| compound | symmetry | theory | remark | formation energy per atom [eV atom⁻¹] |
|---|---|---|---|---|
| MoPtNi | Imm2 | DFT (LDA) | doubtful: it includes the strain energy of another functional's geometry | -0.27 |
| BaSrZrRuO6 | F-43m | MACE-MPA-0 (machine-learned potential) | - | -2.65 |
| ordered BiTe₀.₅Se₀.₅ | P3m1 | PET-MAD-S 1.6+D3(BJ) (machine-learned potential) | - | -0.31 |
| AlB3P2As2 | R3m | PET-OMAD-S (machine-learned potential) | - | -0.14 |